Calculated properties

DFT (r2SCAN) predicts that an H atom (neighbours In at 1.81 Å (which has 4 O); nearest O at 2.62 and 2.73 Å) at interstitial H (charge -1; as H on metal; nearest metals In at 1.8 Å, Zn at 2.3 Å, Zn at 2.6 Å, Zn at 2.7 Å and In at 3.2 Å) in amorphous In-Zn-O with In:Zn = 1:1 (remark: such values missed their lab check, which had only other elements; a learned potential made the glass; usually not the lowest form at this charge) has a quadrupole coupling C_Q of ²H of 0.045 MHz and a field-gradient asymmetry η of 0.12. ωB97M(2)//PBE0-D3(BJ) predicts that the gas-phase reaction InMe(NMe2)2 → In(NMe2)2 + Me (remark: not checked against measurements) has a bond dissociation enthalpy at 298 K of 269.4 kJ/mol. DFT (LDA) predicts that perovskite SrTiO3 with 3 Sr replaced by Ba in a supercell of 4 formula units (lowest arrangement found, (110) film clamped to the lattice of SrRuO3, space group Pmm2, pseudocubic axes a ≤ b) (remark: the same calculation in PBEsol on the r2SCAN+rVV10 structure missed its lab check; for one orientation of the dopants) has an optical permittivity along a of 6.30, an optical permittivity along b of 6.30 and an optical permittivity along c of 6.55. hybrid DFT (HSE06) predicts that N_i in an m-HfO2(010) stack with Mo(110) electrodes on both sides (1.4 Å from the outermost electrode layer at interface 1, areal density 9.4×10¹³ cm⁻²) (remark: one site in one model) has a number of Bader electrons that the electrode gains from the defect of -1.27 and a Bader charge of the N atom of -1.67 e. r2SCAN+rVV10 predicts that a free-standing (011) film of 8 cation layers cut from polar orthorhombic (Pca21) HfO2 (polar axis c, with 1 × (OH⁻ added on the positive face and H⁺ added on the negative face) per 37 Å² cell) (remark: not checked against measurements) has a mean bond length of O bound to 2 cations (at the polarization's positive face) of 1.98 Å, a mean Bader charge of O bound to 2 cations (at the polarization's positive face) of -1.26 e, a mean bond length of O bound to 3 cations (at the polarization's positive face) of 2.09 Å, a mean Bader charge of O bound to 3 cations (at the polarization's positive face) of -1.29 e, a mean bond length of OH bound to 1 cation (at the polarization's positive face) of 1.93 Å and a mean Bader charge of OH bound to 1 cation (at the polarization's positive face) of -0.63 e. rev-vdW-DF2//r2SCAN+rVV10 gives the reaction CH3* → CH3(g) (desorption of a radical) at a surface Ga atom at the trench's edge on otherwise clean (001) surface of GaAs in the β2(2×4) structure (an adjacent As free of adsorbates, cell area 2.55 nm²) (remark: not checked against measurements) a desorption energy of 1.60 eV. ωB97M-V/SMD//B3LYP-D4 with 12 explicit outer waters plus a DLPNO-CCSD(T) correction found without them gives the deprotonation of [Ge(C2H4NO2)(OH)3(H2O)] to [Ge(C2H4NO2)(OH)4]⁻ and H⁺ in aqueous solution (ligand, in any protonation state: glycinate) (remark: the same calculation in ωB97M-V/SMD missed its lab check; the method's mean absolute error on like measurements is 1.9 log units) a pKa at 25 °C of 5.2. r2SCAN+rVV10 predicts that antipolar orthorhombic (Pbca) HfO2 with Si on 6.25% of the cation sites, with the dopants filling adjacent cation planes in turn, normal to the polar phase's b axis (stress-free, Hf30Si2O64 cell) has a volume per cation site of 32.51 Å³. r2SCAN ΔSCF predicts that a Si vacancy defect adjacent to antisite O on the N sublattice (v(Si)–O(N)) in sinoite (disilicon dinitride oxide) (charge -3, atom: N with 2 Si at 1.61 to 1.62 Å, 1.9 Å from the defect) (remark: such values missed their lab check) has a core-level N 1s binding-energy shift (relative to the perfect crystal) of -4.40 eV, an initial-state part of the N 1s shift (relative to the perfect crystal) of -4.22 eV and a final-state (screening) part of the N 1s shift (relative to the perfect crystal) of -0.18 eV. PBEsol (partly with r2SCAN force constants) + T-matrix and Boltzmann transport gives F replacing O (F(O)) in periclase (magnesia) (N_defect = 1e20 cm^-3, charge state +1, free-carrier scattering omitted) (remark: the same calculation in r2SCAN missed its lab check on dopants that give free carriers; the defect's scattering is probably a little low) a lattice thermal conductivity at 200 K of 76.8 W/(m K), a lattice thermal conductivity at 400 K of 36.1 W/(m K) and a lattice thermal conductivity at 600 K of 22.9 W/(m K). HSE06 on r2SCAN geometries gives an O atom (bonded to 2 In and 1 Ga; 3.09 Å from the defect) at an O vacancy holding two H (charge +2; as one H on metal and a hydroxyl; the missing O was bonded to 2 In, 1 Ga and 1 Zn; nearest metals Ga at 1.7 Å, Zn at 2.2 Å, In at 2.3 Å, In at 2.3 Å and In at 3.7 Å) in a-InGaZnO4 obtained at a quenching rate of 270 K ps⁻¹ (remark: such values missed their lab check; a learned potential made the glass) a quadrupole coupling C_Q of ¹⁷O of 4.51 MHz. a collision-limit estimate on r2SCAN-D4//PBE0-D3(BJ) with Lindemann falloff predicts that the gas-phase reaction W(CH3)6 → W(CH3)5 + CH3 (remark: not checked against measurements) has a log10 of an upper bound on the rate constant in s⁻¹ (300 °C, in 100 Pa of N2) of 5.9. r2SCAN+SOC + Boltzmann transport with a constant mean free path predicts that InCuY [P-62m, hexagonal] (r2SCAN-optimized geometry) (remark: the same calculation in r2SCAN missed its lab check; so anisotropic that a polycrystal's value can lie far from the mean) has an apparent carrier density from the size of the mean Hall coefficient at 295 K of 0.894 ×10²² cm⁻³ and a Hall mobility at 295 K per nm of mean free path of 3.56 cm²/(V s). r2SCAN+rVV10 predicts that w-AlN:(Ti,C) with Ti substituting 4.17% of cations and C substituting 4.17% of anions (stress-free, single Al46Ti2C2N46 special quasirandom structure, lowest-barrier path found without constraints for polarization reversal in 48 formula units) has a volume per cation site (at the transition state) of 21.38 Å³, a c/a ratio (at the transition state) of 1.605 and a calculated band gap (at the transition state) of 3.72 eV. harmonic transition-state theory on optB88-vdW//rev-vdW-DF2 predicts that the elementary step TaI4* + * → TaI3* + I* on Al3Ta(110) with Al termination (remark: the same calculation in rev-vdW-DF2 missed its lab check on barriers) has a log10 of the forward rate constant in s⁻¹ (200 °C) of 11.1, a log10 of the forward rate constant in s⁻¹ (300 °C) of 11.3, a log10 of the forward rate constant in s⁻¹ (400 °C) of 11.5 and a log10 of the backward rate constant in s⁻¹ (300 °C, per site at unit coverages) of 6.8. RPBE//rev-vdW-DF2 predicts that MoF2* on Mo(111) (remark: the same calculation in rev-vdW-DF2 missed its lab check) has a formation energy (against Mo(s), HF(g) and H2(g)) of -2.73 eV. PBEsol + non-self-consistent spin-orbit coupling on rescaled r2SCAN geometries predicts that a freestanding 1.35 nm (110) film of W (tungsten) [Im-3m, cubic] (6 ML, T = 300 K, I ∥ [1-1-1]) (remark: not checked against measurements) has a ballistic conductance per width (Fermi level shifted by -0.2 eV) of 18.0 G₀/nm, a ballistic conductance per width (Fermi level shifted by -0.1 eV) of 18.0 G₀/nm, a ballistic conductance per width (Fermi level shifted by +0.1 eV) of 19.5 G₀/nm and a ballistic conductance per width (Fermi level shifted by +0.2 eV) of 20.9 G₀/nm. binary-encounter-Bethe (BEB) theory on Hartree-Fock orbitals with an ωB97M-V threshold gives gaseous SnH(NMe2)2 (name: bis(dimethylamido)hydridotin) (remark: not checked against measurements; its ionization threshold is unsure) a total electron-impact ionization cross section at 8 eV of 0.179 Å², a total electron-impact ionization cross section at 10 eV of 0.722 Å², a total electron-impact ionization cross section at 12 eV of 1.57 Å², a total electron-impact ionization cross section at 15 eV of 3.38 Å², a total electron-impact ionization cross section at 20 eV of 7.61 Å² and a total electron-impact ionization cross section at 30 eV of 13.9 Å². transition-state theory with Eckart tunneling on PW6B95-D3(BJ)//ωB97X-D3(BJ) predicts that the formation of GeCl3SiCl3 from GeCl4 and SiCl2 via gas-phase insertion (remark: the same calculation in ωB97M-V missed its lab check on rates; may be far slower at low pressure) has a log10 of the rate constant in cm³ molecule⁻¹ s⁻¹ (100 °C, high-pressure limit) of -18.4, a log10 of the rate constant in cm³ molecule⁻¹ s⁻¹ (200 °C, high-pressure limit) of -17.6, a log10 of the rate constant in cm³ molecule⁻¹ s⁻¹ (300 °C, high-pressure limit) of -17.1 and a log10 of the rate constant in cm³ molecule⁻¹ s⁻¹ (400 °C, high-pressure limit) of -16.7. harmonic transition-state theory on optB88-vdW//rev-vdW-DF2 predicts that cyclo[C(CH2CH2)CH(O)CHCHCHCH]_ads → cyclo[C(CHCH2)CH(O)CHCHCHCH]_ads + H_ads at the ruthenium (10-15) surface (remark: the same calculation in rev-vdW-DF2 missed its lab check on barriers) has a log10 of the forward rate constant in s⁻¹ (200 °C) of 9.4, a log10 of the forward rate constant in s⁻¹ (300 °C) of 10.0, a log10 of the forward rate constant in s⁻¹ (400 °C) of 10.4 and a log10 of the backward rate constant in s⁻¹ (300 °C, per site at unit coverages) of 3.5. r2SCAN+rVV10 predicts that wurtzite AlN with 16.7% In on the cation sublattice, the In atoms filling neighboring basal planes in turn (σ = 0, Al40In8N48 supercell) has a mean Bader charge of Al of 2.50 e, a mean Bader charge of In of 1.54 e and a mean Bader charge of N of -2.34 e. B3LYP-D4/C-PCM with no outer waters gives aqueous [Cu(C3H6NO2)(H2O)] (distorted T-shaped, singlet, ligand bound by 1 amine N and 1 carboxyl O; ligand, in any protonation state: L-alaninate) a bond length from Cu to the ligand's amine N of 1.967 Å, a bond length from Cu to the ligand's carboxyl O of 2.272 Å and a bond length from Cu to water of 1.960 Å. detailed balance with unit sticking on rev-vdW-DF2 predicts that adsorbed Br atom on Si-terminated t-MoSi2(112) (remark: this method missed its lab check on binding energies) has a log10 of the desorption rate constant in s⁻¹ (200 °C) of -20.3, a log10 of the desorption rate constant in s⁻¹ (300 °C) of -14.3 and a log10 of the desorption rate constant in s⁻¹ (400 °C) of -10.2. HSE06+rVV10 on r2SCAN+rVV10 geometries gives Mn adatom on freestanding h-BN monolayer with a B vacancy, biaxially stretched by 2% (remark: not checked against measurements) a barrier to pass through the sheet from where it lands of 0.41 eV. LAK on r2SCAN geometries gives an O atom (bonded to 3 Ga at 1.85 to 2.00 Å) (the higher in coupling of 2 such) in glassy Ga2O3 (melt-quench model no. 3, without defects) (remark: such values missed their lab check; a learned potential made the glass) a quadrupole coupling C_Q of ¹⁷O of 5.68 MHz. PBEsol ΔSCF on r2SCAN geometries gives a Ti atom (bonded to 6 N at 2.09 to 2.12 Å; 4.2 Å into the electrode from the electrode's outer plane) in a stack of metal-insulator-metal stack (amorphous Al2O3, TiN(001) electrodes) (remark: atoms' shifts narrowly missed their lab check; one small model of the interface; the stack has a lower, rebuilt form) a core-level Ti 2p3/2 binding energy (from the Fermi level, calibrated to one measured line) of 455.61 eV, a core-level Ti 2p binding-energy shift (relative to the mean line inside the electrode) of 0.00 eV, an initial-state part of the Ti 2p shift (relative to the mean line inside the electrode) of 0.00 eV and a final-state (screening) part of the Ti 2p shift (relative to the mean line inside the electrode) of 0.00 eV. r2SCAN + T-matrix and Boltzmann transport predicts that F replacing O (F(O)) in rutile stannic oxide [P42/mnm, tetragonal] (N_defect = 1e20 cm^-3, charge state +1, free-carrier scattering omitted) (remark: this method missed its lab check on dopants that give free carriers; the defect's scattering is probably a little low) has a mean phonon-defect scattering rate from the force-constant change alone (1.5 THz) of 0.20 ns⁻¹, a mean phonon-defect scattering rate from the force-constant change alone (2 THz) of 0.82 ns⁻¹, a mean phonon-defect scattering rate from the force-constant change alone (3 THz) of 9.6 ns⁻¹, a mean phonon-defect scattering rate from the force-constant change alone (4 THz) of 14 ns⁻¹, a mean phonon-defect scattering rate from the force-constant change alone (6 THz) of 23 ns⁻¹ and a mean phonon-defect scattering rate from the force-constant change alone (8 THz) of 40 ns⁻¹. DFT (r2SCAN) predicts that an ordered alloy with nitrogen at a site fraction x = 1/16 on the carbon sublattice of C (carbon) [Fd-3m, cubic] (cell formula C15N, SG R3m, charge 0, shear plane (111), shear direction [11-2], other σ_ij = 0) (remark: the cell distorts with no load, and only one orientation of that was followed) has a magnetic moment (per 16-atom cell, at 8.8% shear strain) of 0.61 μB and a magnetic moment (per 16-atom cell, at 9.6% shear strain) of 0.00 μB. PBE0-D3(BJ) gives gaseous ZrCl2(OiPr)2 a dipole moment of 4.78 D, a HOMO energy of -8.42 eV, a calculated HOMO-LUMO gap of 7.48 eV, a zero-point energy of 521.4 kJ/mol, a standard entropy at 298 K of 558 J/(mol K) and a harmonic wavenumber of the strongest infrared band of 1168 cm-1. DFT (PBEsol) gives the band of the Zn-S stretch of SH bonded to Zn (2 modes per cell) on sphalerite-type ZnS(110) with a 2:1 mix of molecular and dissociated (SH + H) H2S, totaling one molecule per surface Zn (A_cell = 1.2 nm²) (remark: not checked against measurements) an infrared intensity (per cell, field normal to the surface) of 5.6 km/mol. ωB97M(2)//PBE0-D3(BJ) predicts that the gas-phase reaction MoO2I2 + SiH4 → MoO2HI + SiH3I (remark: not checked against measurements) has a reaction enthalpy at 298 K of 74.4 kJ/mol. r2SCAN+rVV10 predicts that Si0.5Ge0.5(100)-(2×1) with Cl-capped dimers (one Cl per dimer atom) and adsorbed N2 (non-dissociative adsorption, θ = 0.82 nm⁻²) (remark: not checked against measurements; one random arrangement of the alloy) has an adsorption energy (negative if bound) of -0.09 eV.